Si2GeC3 (Cm, no. 8), Cm configuration, 50% heteroatomic pairs / GAM (remark: doubtful: it includes the strain energy of another functional's geometry) / enthalpy of formation: 0.12 eV atom⁻¹
Cs2TlCl5 (I4mm) / AM05 / enthalpy of formation: -1.36 eV atom⁻¹
copper zirconium tin selenide Cu4ZrSnSe6 (Cm, no. 8) / r²SCAN / enthalpy of formation: -0.54 eV atom⁻¹
tin mercury sulfide SnHg3S4 (Amm2, no. 38) / GGA-PBEsol / enthalpy of formation: -0.14 eV atom⁻¹